Calculated properties

formula	space group	system	method	volume [Å³/atom]
C2H8ZnN2O4Te2	P21/c	at 8 GPa	rVV10	10.7
Ag2Al2SeS3	#5	-	PBEsol+D3	21.1